Formula & Space group & Theory & K$_{0}$ [GPa] \\
\hline
MgZn2Ga3 & Cmmm & DFT-PBEsol & 63 \\
BAlPSb & R3m & PET-MAD-S 1.6 (machine-learned potential) & 85 \\